bare (110) face of tungsten, inhibitor layer of acetic acid (bound by AcOH → C2H3O2* + ½ H2), 1.48 nm² cell / optB88-vdW//r2SCAN+rVV10 (remark: r2SCAN+rVV10 missed its lab check on layers' densities and losses) / areal density at saturation (limit: no sites left, or further molecules bound more than 1.6 eV less strongly than the first): 7.4 molecules per nm²
methylated amorphous SiO2 (a model of SiOCH), with 2.8 Si-CH3 and 1.4 OH per nm², inhibitor layer of phenylphosphonic acid (bound by PhPO3H2 + OH* → PC6H6O3* + H2O), 1.45 nm² cell / r2SCAN+rVV10 (remark: this method missed its lab check on layers' densities and losses; another form might fill its gaps; one patch of a glass that a learned potential made; the slab may have a lower form; this layer may not form) / areal density at saturation (limit: no sites left, or further molecules bound more than 0.6 eV less strongly than the first): 0.7 molecules per nm²
a-Al2O3 with an OH site density of 7.2 sites/nm², inhibitor layer of butanal (bound by butanal → C4H8O*), 1.11 nm² cell / rev-vdW-DF2//r2SCAN+rVV10 (remark: r2SCAN+rVV10 missed its lab check on layers' densities and losses; one patch of a glass that a learned potential made; the slab has a lower form; this layer may not form) / areal density at saturation (limit: no sites left, or further molecules bound more than 0.5 eV less strongly than the first): 4.5 molecules per nm²
bare (110) face of molybdenum, inhibitor layer of butylamine (bound by BuNH2 → C4H10N* + ½ H2), 1.54 nm² cell / rev-vdW-DF2//r2SCAN+rVV10 (remark: r2SCAN+rVV10 missed its lab check on layers' densities and losses) / areal density at saturation (limit: no sites left, or further molecules bound more than 1.2 eV less strongly than the first): 5.9 molecules per nm²
monoclinic HfO2(001) (aminated, bridging NH2: 3.8 nm⁻², bridging OH: 3.8 nm⁻²), inhibitor layer of butanethiol (bound by BuSH + NH2* → C4H9S* + NH3), 1.06 nm² cell / rev-vdW-DF2//r2SCAN+rVV10 (remark: r2SCAN+rVV10 missed its lab check on layers' densities and losses; the slab has a lower form) / areal density at saturation (limit: no sites left, or further molecules bound more than 0.5 eV less strongly than the first): 3.8 molecules per nm²